Computed values

Task: estimate the DFT-r2SCAN result for La5Si3N9 (Cmce, orthorhombic).
Answer: electron DOS effective mass 2.2 m0, conduction-band effective DOS at 300 K 8.1e+19 cm^-3, gap to the next-higher conduction band 0.00 eV, effective mass (holes) 1.5 m0, mdh* 2.1 m0 and effective valence band density of states (300 K) 7.5e+19 cm^-3

Task: estimate the r2SCAN+U result for NiSnO3 (R-3, rhombohedral).
Answer: electron DOS effective mass 0.28 m0, conduction-band effective DOS at 300 K 3.7e+18 cm^-3, splitting between the lowest CB and the next like-spin CB 1.87 eV, effective mass (holes) 6.4 m0, mdh* 13 m0 and effective valence band density of states (300 K) 1.2e+21 cm^-3

Task: estimate the r2SCAN+rVV10 result for GdBi3O4Cl4 (Pmm2).
Answer: electron DOS effective mass 0.35 m0, conduction-band effective DOS at 300 K 5.2e+18 cm^-3, splitting between the lowest CB and the next like-spin CB 0.87 eV, effective mass (holes) 1.6 m0, mdh* 4.4 m0 and effective valence band density of states (300 K) 2.3e+20 cm^-3

Q: What does DFT-r2SCAN give for Sr4TiRuO8 (Cmmm, orthorhombic)?
A: The electron DOS effective mass is 34 m0, the conduction-band effective DOS at 300 K is 5e+21 cm^-3, the splitting between the lowest CB and the next like-spin CB is 0.00 eV, the effective mass (holes) is 1.9 m0, the mdh* is 2.7 m0 and the effective valence band density of states (300 K) is 1.1e+20 cm^-3.

Q: What does DFT-r2SCAN give for HfZrGe2O8 (I-4m2, tetragonal)?
A: The electron DOS effective mass is 0.56 m0, the conduction-band effective DOS at 300 K is 1e+19 cm^-3, the gap to the next-higher conduction band is 0.66 eV, the effective mass (holes) is 2.6 m0, the mdh* is 4.3 m0 and the effective valence band density of states (300 K) is 2.2e+20 cm^-3.

Task: estimate the r2SCAN+rVV10 result for C22H30N4O2 (P-1, triclinic).
Answer: electron DOS effective mass 4.4 m0, conduction-band effective DOS at 300 K 2.3e+20 cm^-3, gap to the next-higher conduction band 1.33 eV, effective mass (holes) 9.0 m0, mdh* 13 m0 and effective valence band density of states (300 K) 1.2e+21 cm^-3

Q: What does r2SCAN+rVV10 give for Tl3BiCl6 (P42/m, tetragonal)?
A: The electron DOS effective mass is 0.56 m0, the conduction-band effective DOS at 300 K is 1e+19 cm^-3, the gap to the next-higher conduction band is 0.37 eV, the effective mass (holes) is 0.99 m0, the mdh* is 1.6 m0 and the effective valence band density of states (300 K) is 5.1e+19 cm^-3.

Task: estimate the DFT-r2SCAN result for YAg3S3 (R-3, rhombohedral).
Answer: electron DOS effective mass 0.41 m0, conduction-band effective DOS at 300 K 6.6e+18 cm^-3, gap to the next-higher conduction band 0.99 eV, effective mass (holes) 0.71 m0, mdh* 1.3 m0 and effective valence band density of states (300 K) 3.8e+19 cm^-3

Task: estimate the r2SCAN+rVV10 result for Ba2CeCdS5 (Cmc21, orthorhombic).
Answer: electron DOS effective mass 34 m0, conduction-band effective DOS at 300 K 5e+21 cm^-3, gap to the next-higher conduction band 0.00 eV, effective mass (holes) 2.2 m0, mdh* 3.1 m0 and effective valence band density of states (300 K) 1.3e+20 cm^-3

Q: What does DFT-r2SCAN give for CsCaPdF6 (Imma, orthorhombic)?
A: The electron DOS effective mass is 8.7 m0, the conduction-band effective DOS at 300 K is 6.4e+20 cm^-3, the splitting between the lowest CB and the next like-spin CB is 0.04 eV, the effective mass (holes) is 2.7 m0, the mdh* is 11 m0 and the effective valence band density of states (300 K) is 8.6e+20 cm^-3.

Task: estimate the r2SCAN+rVV10 result for SrAcAlS4 (P21/m, monoclinic).
Answer: electron DOS effective mass 0.67 m0, conduction-band effective DOS at 300 K 1.4e+19 cm^-3, gap to the next-higher conduction band 1.20 eV, effective mass (holes) 0.71 m0, mdh* 2.0 m0 and effective valence band density of states (300 K) 7e+19 cm^-3

Q: What does r2SCAN+U give for Ba2MnHfO6 (Fm-3m, cubic)?
A: The electron DOS effective mass is 13 m0, the conduction-band effective DOS at 300 K is 1.2e+21 cm^-3, the splitting between the lowest CB and the next like-spin CB is 0.00 eV, the effective mass (holes) is 2.2 m0, the mdh* is 6.9 m0 and the effective valence band density of states (300 K) is 4.5e+20 cm^-3.